Computed values

crystal, system, theory, remark, result
"Si/Ce co-substituted HfO2 (monoclinic, P21/c) with cation fractions of 3.12% and 3.12%, respectively", "cell and ions relaxed to zero stress, single Hf30SiCeO64 SQS cell", PBEsol, not checked against measurements, shortest cell edge in the pseudocubic setting 5.101 Å; intermediate-length cell edge in the pseudocubic setting 5.153 Å; longest cell edge in the pseudocubic setting 5.308 Å
"aq. H2O2 oxidation of Ge(SiH3)(OH)F-SiH3 (Ge-Si bond, SiGe cluster model)", "1 M etchant, +3 explicit H2O, multi-step oxidation", ωB97M-V/C-PCM//B3LYP-D4, "this method missed its lab check; the change with temperature is unreliable; rough, as its top isn't a saddle; ωB97M-V's barriers for Ge and SiGe are far above those from measured etch rates", log10(k_Eyring/s⁻¹) per bond at 80 °C with 1 mol/L etchant -0.8
"surface reaction SiH3N(CH3)2* → SiH2N(CH3)2* + H* over IrSi(011), Si-terminated, axes b < a < c, with a preadsorbed F density of 5.1 per nm²", surface cell area 1.57 nm², optB88-vdW//rev-vdW-DF2, "the same calculation in rev-vdW-DF2 missed its lab check on clean surfaces' barriers; only an estimate, as no saddle converged; the clean surface's value is doubtful", "coverage-induced shift of the transition-state energy from its clean-surface value, both relative to the gas phase 0.38 eV"
"Sc,W-codoped polar orthorhombic HfO2 (Pca2₁) with 6.25% Sc and 3.12% W on the cation sites", "zero pressure, single Hf29Sc2WO64 SQS realization, uniform (no nucleation or domain walls) switching via Pbcm with through-plane O displacement past the cations", r²SCAN, the same calculation in r2SCAN+rVV10 missed its lab check; real films switch at far lower fields, "intrinsic switching field from the maximum slope of the energy path, forward 18.7 MV/cm; Ec,int from the path's maximum slope, backward direction 18.5 MV/cm"